Within r2SCAN+rVV10, the interface between Ag(111) and Bi₂O₃(1̄01) (remark: this method failed a lab check: a work of adhesion's change between two substrates) is found to have a work of separation of 0.640 J/m², a work of adhesion (at most twice the metal's surface energy) of 0.637 J/m² and a contact angle of 119 degrees.